1. Li5BiO5 (space group C2/m): r²SCAN dE_g/dP 35.9 meV/GPa, calculated volume deformation potential of the band gap a$_{V}$ -3.15 eV, calculated hydrostatic deformation potential of the lowest direct gap (dE/d ln V) -4.61 eV, bulk modulus 87.8 GPa
2. RhCo$_{2}$Sr$_{3}$O$_{9}$ (space group C2, monoclinic): r²SCAN+U dE_g/dP 3.2 meV/GPa, calculated volume deformation potential of the band gap a$_{V}$ -0.46 eV, calculated hydrostatic deformation potential of the lowest direct gap (dE/d ln V) 0.04 eV, volume dependence of the magnetic moment, ∂ln m/∂ln V 0.26, bulk modulus 142 GPa
3. VCaF$_{4}$ (space group I4$_{1}$md, tetragonal): r²SCAN+U dE_g/dP -6.6 meV/GPa, calculated volume deformation potential of the band gap a$_{V}$ 0.57 eV, calculated hydrostatic deformation potential of the lowest direct gap (dE/d ln V) 0.54 eV, volume dependence of the magnetic moment, ∂ln m/∂ln V 0.02, bulk modulus 85.7 GPa
4. MnYBa$_{2}$S$_{5}$ (space group Cmc2$_{1}$, orthorhombic): r²SCAN+rVV10 dE_g/dP -1.1 meV/GPa, calculated volume deformation potential of the band gap a$_{V}$ 0.05 eV, calculated hydrostatic deformation potential of the lowest direct gap (dE/d ln V) -0.16 eV, volume dependence of the magnetic moment, ∂ln m/∂ln V -0.03, bulk modulus 43.4 GPa
5. Cs$_{3}$OCl (space group Pnma, orthorhombic): r²SCAN+rVV10 dE_g/dP 222 meV/GPa, calculated volume deformation potential of the band gap a$_{V}$ -4.27 eV, calculated hydrostatic deformation potential of the lowest direct gap (dE/d ln V) -4.30 eV, bulk modulus 19.2 GPa
6. HfMn$_{2}$S$_{4}$ (space group P4$_{1}$22, tetragonal): r²SCAN dE_g/dP -60.8 meV/GPa, calculated volume deformation potential of the band gap a$_{V}$ 4.36 eV, calculated hydrostatic deformation potential of the lowest direct gap (dE/d ln V) 4.43 eV, volume dependence of the magnetic moment, ∂ln m/∂ln V 0.25, bulk modulus 71.7 GPa
7. RuKF$_{6}$ (space group R$\bar{3}$m, rhombohedral): r²SCAN dE_g/dP -13.6 meV/GPa, calculated volume deformation potential of the band gap a$_{V}$ 0.30 eV, calculated hydrostatic deformation potential of the lowest direct gap (dE/d ln V) 0.30 eV, volume dependence of the magnetic moment, ∂ln m/∂ln V 0.02, bulk modulus 21.7 GPa
8. AlBiCaO$_{4}$ (space group Cmcm, orthorhombic): r²SCAN dE_g/dP -3.4 meV/GPa, calculated volume deformation potential of the band gap a$_{V}$ 0.33 eV, calculated hydrostatic deformation potential of the lowest direct gap (dE/d ln V) 0.39 eV, bulk modulus 96.5 GPa
9. CrFeY$_{2}$O$_{6}$ (space group P2$_{1}$/c, monoclinic): r²SCAN+U dE_g/dP -3.5 meV/GPa, calculated volume deformation potential of the band gap a$_{V}$ 0.70 eV, calculated hydrostatic deformation potential of the lowest direct gap (dE/d ln V) 1.46 eV, volume dependence of the magnetic moment, ∂ln m/∂ln V 0.20, bulk modulus 199 GPa
10. Bi4(P2Se6)3 (space group P-1): r²SCAN+rVV10 dE_g/dP -62.0 meV/GPa, calculated volume deformation potential of the band gap a$_{V}$ 1.51 eV, calculated hydrostatic deformation potential of the lowest direct gap (dE/d ln V) 1.53 eV, bulk modulus 24.3 GPa
11. Zn$_{2}$CdO$_{3}$ (space group Cc, monoclinic): r²SCAN dE_g/dP 2.4 meV/GPa, calculated volume deformation potential of the band gap a$_{V}$ -0.32 eV, calculated hydrostatic deformation potential of the lowest direct gap (dE/d ln V) -0.32 eV, bulk modulus 133 GPa
12. FeInF6 (space group P-31c): r²SCAN+U dE_g/dP -18.1 meV/GPa, calculated volume deformation potential of the band gap a$_{V}$ 0.76 eV, calculated hydrostatic deformation potential of the lowest direct gap (dE/d ln V) 0.34 eV, volume dependence of the magnetic moment, ∂ln m/∂ln V -0.01, bulk modulus 41.9 GPa
13. Nb$_{2}$CaO$_{4}$ (space group Pbcm, orthorhombic): r²SCAN dE_g/dP 13.0 meV/GPa, calculated volume deformation potential of the band gap a$_{V}$ -2.13 eV, calculated hydrostatic deformation potential of the lowest direct gap (dE/d ln V) -1.61 eV, bulk modulus 164 GPa
14. AgP$_{3}$S$_{6}$ (space group P2/c, monoclinic): r²SCAN+rVV10 dE_g/dP -71.3 meV/GPa, calculated volume deformation potential of the band gap a$_{V}$ 1.29 eV, calculated hydrostatic deformation potential of the lowest direct gap (dE/d ln V) 1.32 eV, bulk modulus 18.1 GPa
15. Ba$_{3}$Te$_{4}$O$_{11}$ (space group P$\bar{1}$, triclinic): r²SCAN dE_g/dP -59.6 meV/GPa, calculated volume deformation potential of the band gap a$_{V}$ 1.93 eV, calculated hydrostatic deformation potential of the lowest direct gap (dE/d ln V) 1.54 eV, bulk modulus 32.4 GPa
16. NaMg$_{3}$Al$_{6}$Si$_{6}$O$_{31}$B$_{3}$H$_{4}$ (space group R3m, rhombohedral): r²SCAN dE_g/dP 45.4 meV/GPa, calculated volume deformation potential of the band gap a$_{V}$ -5.47 eV, calculated hydrostatic deformation potential of the lowest direct gap (dE/d ln V) -5.32 eV, bulk modulus 121 GPa
17. TiLaO$_{2}$N (space group I2$_{1}$2$_{1}$2$_{1}$, orthorhombic): r²SCAN dE_g/dP 3.6 meV/GPa, calculated volume deformation potential of the band gap a$_{V}$ -0.72 eV, calculated hydrostatic deformation potential of the lowest direct gap (dE/d ln V) -0.63 eV, bulk modulus 199 GPa
18. MnZnSrSe$_{3}$ (space group Cmcm, orthorhombic): r²SCAN dE_g/dP -36.3 meV/GPa, calculated volume deformation potential of the band gap a$_{V}$ 1.47 eV, calculated hydrostatic deformation potential of the lowest direct gap (dE/d ln V) 1.47 eV, volume dependence of the magnetic moment, ∂ln m/∂ln V 0.08, bulk modulus 40.5 GPa
19. C$_{21}$H$_{15}$BiO$_{6}$ (space group R3, rhombohedral): r²SCAN+rVV10 dE_g/dP -144 meV/GPa, calculated volume deformation potential of the band gap a$_{V}$ 2.19 eV, calculated hydrostatic deformation potential of the lowest direct gap (dE/d ln V) 2.22 eV, bulk modulus 15.2 GPa
20. In$_{2}$Bi$_{4}$S$_{9}$ (space group P$\bar{3}$c1, trigonal): r²SCAN+rVV10 dE_g/dP 6.5 meV/GPa, calculated volume deformation potential of the band gap a$_{V}$ -0.48 eV, calculated hydrostatic deformation potential of the lowest direct gap (dE/d ln V) -0.48 eV, bulk modulus 72.9 GPa
21. MnInAlTe4 (space group I-4): r²SCAN+rVV10 dE_g/dP -73.8 meV/GPa, calculated volume deformation potential of the band gap a$_{V}$ 2.19 eV, volume dependence of the magnetic moment, ∂ln m/∂ln V 0.06, bulk modulus 29.7 GPa
22. Mn$_{2}$CuCaBa$_{2}$F$_{14}$ (space group C2/c, monoclinic): r²SCAN+U dE_g/dP -59.5 meV/GPa, calculated volume deformation potential of the band gap a$_{V}$ 3.54 eV, calculated hydrostatic deformation potential of the lowest direct gap (dE/d ln V) 3.61 eV, volume dependence of the magnetic moment, ∂ln m/∂ln V 0.04, bulk modulus 59.5 GPa
23. C$_{4}$H$_{10}$CuN$_{12}$ (space group P2$_{1}$/c, monoclinic): r²SCAN+rVV10 dE_g/dP 8.4 meV/GPa, calculated volume deformation potential of the band gap a$_{V}$ -0.20 eV, calculated hydrostatic deformation potential of the lowest direct gap (dE/d ln V) -0.41 eV, bulk modulus 24.2 GPa
24. RhNaRb$_{2}$F$_{6}$ (space group Fm$\bar{3}$m, cubic): r²SCAN dE_g/dP 25.0 meV/GPa, calculated volume deformation potential of the band gap a$_{V}$ -1.22 eV, calculated hydrostatic deformation potential of the lowest direct gap (dE/d ln V) -1.22 eV, bulk modulus 49.1 GPa